First-principles data

[PET-MAD-S 1.6 (machine-learned potential)] Hf₂ZrCo [Cmc2₁, no. 36], [100] axis strained uniaxially by -0.8%: volume = 19 Å3/atom
[r²SCAN] Fe₉Ge [C2/m, no. 12]: D(E) averaged from about 0.2 eV below to about 0.2 eV above EF = 0.387 states/eV per atom, spin polarization P close to the Fermi level = -5.54 %, maximum site-projected spin moment = 2.581 μB
[MACE-MPA-0+D3(BJ) (machine-learned potential)] BaSrCa2Bi2O [I4mm]: ΔHf = -1.7 eV atom⁻¹
[DD-RSH-CAM] Mg₂Al₂S₂Se₃ [P3̄m1, no. 164]: theoretical energy band gap = 2.9 eV
[PET-OMat-S (machine-learned potential)] Pd₉HfPb₂ [P3̄m1, no. 164]: polycrystalline shear modulus in the Voigt-Reuss-Hill approximation = 52.26 GPa, Young's modulus E in the Hill approximation = 138.6 GPa, C11 = 209.1 GPa, C12 = 98.57 GPa, C13 = 91.54 GPa, C33 = 216.5 GPa
[BEEF-vdW] CsGaSe₃ [Cc, no. 9] (remark: doubtful: it includes the strain energy of another functional's geometry): ΔHf = -0.8 eV atom⁻¹
[r²SCAN] CoNi₃Ge₂ [P4mm, no. 99]: reflectance R at λ = 589 nm = 54.40 %, optical constant n at 589 nm = 3.381, k (589 nm) = 3.235, optical constant n at 193 nm = 1.408, k (193 nm) = 2.112
[AM05] AgGaSeSO₈ [C2/m, no. 12], ordered C2/m structure with 0% unlike-atom pairs (remark: doubtful: it includes the strain energy of another functional's geometry): total energy with respect to the Cm-ordered phase = 1.455 meV atom⁻¹
[r2SCAN+D3(BJ)] HfPt₂Se₄Te₂ [Cm, no. 8], +1% isotropic strain within the (001) plane (remark: doubtful: the gap is so narrow that the bands may be crossed or inverted): theoretical energy band gap = 0.1 eV
[revPBE0] Cs₂PbZn₂S₄ [C2/m, no. 12], -0.8% isotropic strain within the (001) plane: theoretical min. direct gap = 3.389 eV, median optical transition energy = 7.077 eV
[r2SCAN+D3(BJ)] C₄H₁₂Sb₁₀S₈ [P1̄, no. 2], at 2 gigapascals: CBM effective mass = 0.76 m_e
[r²SCAN] InB2 [P6/mmm]: reflectance R at λ = 589 nm = 95.23 %, k (589 nm) = 5.590, optical constant n at 193 nm = 2.203, k (193 nm) = 1.457